DFT results

Cd₂Sn₂As₃N (space group C2) by r2SCAN meta-GGA => bulk modulus 66 GPa
YTa₂N₄ (space group Pnma) by r2SCAN meta-GGA => bulk modulus 244 GPa
Zr2Zn2Al (space group I4/mmm) by r2SCAN meta-GGA => bulk modulus 107 GPa
zincblende cadmium selenide (space group F-43m) by r2SCAN+rVV10 => bulk modulus 54 GPa [expt.: CdSe (P63mc): bulk modulus 53 GPa]